DFT results

## C14 ScMn2 [P63/mmc]
DFT (PBEsol) results
average volume per atom: 13.4 A^3/atom